First-principles data

a 2-atom Bi cluster on Pt(111), lowest flat-lying form by r2SCAN+rVV10 (remark: the program warned about an electronic state) => shortest Bi-Bi distance within the cluster 3.83 Å, shortest distance to a surface Pt atom 2.62 Å, net Bader charge on the cluster 1.45 e, net Hirshfeld spin moment on the cluster 0.0 μB, adhesion energy against the free cluster frozen in this shape (positive if bound) 8.15 eV
supported Bi_4 cluster on a single layer of MoTe2, lowest flat-lying form by r2SCAN+rVV10 => shortest Bi-Bi distance within the cluster 2.94 Å, shortest distance to a surface Te atom 3.73 Å, net Bader charge on the cluster 0.12 e, net Hirshfeld spin moment on the cluster 0.1 μB, adhesion energy against the free cluster frozen in this shape (positive if bound) 0.86 eV
Bi_n cluster (n = 2) adsorbed on a 1T-phase PtSe2 monolayer, lowest heaped or upright form by r2SCAN+rVV10 => shortest Bi-Bi distance within the cluster 2.69 Å, shortest distance to a surface Se atom 3.40 Å, net Bader charge on the cluster 0.15 e, net Hirshfeld spin moment on the cluster 0.2 μB, adhesion energy against the free cluster frozen in this shape (positive if bound) 0.40 eV